crystal & space group & case & functional & remark & lowest stable charge [e] \\
\hline
Al₃As₄In & P4̄3m & interstitial Ru, ordered alloy & r2SCAN with HSE06 band edges & a lower state may be missing; a charge may not be stable & -2 \\
HfSiO4 & I41/amd & Ir on Si's site & HSE06 & a further charge may be stable & -5 \\